Calculated properties

cubic BaTaO₃ [Pm3̄m, No. 221] by DFT-r2SCAN → net magnetic moment μ 0.00 Bohr magnetons per atom
Ga2Si2O7 [C2/c] by DFT-HSE06 → net magnetic moment μ 0.00 Bohr magnetons per atom
Ti2V2Ni [I4/mmm] by DFT-r2SCAN → net magnetic moment μ 0.00 Bohr magnetons per atom
Cr3S4-type FeTi₂S₄ by DFT-r2SCAN → net magnetic moment μ 0.31 Bohr magnetons per atom